Formula, Case, Functional, "d(Al_ads–Ru_surf), shortest [Å]", "d(H_ads–Ru_surf), shortest [Å]", Δd_max(Al–H)/d0 upon adsorption [%], sum of the Bader net atomic charges over the adsorbed molecule [e]
pristine Ru(0001), "trihydrido(trimethylamine)aluminium adsorbed, A = 1.01 nm² per cell", r2SCAN+rVV10, 2.42, 1.69, 16, 0.85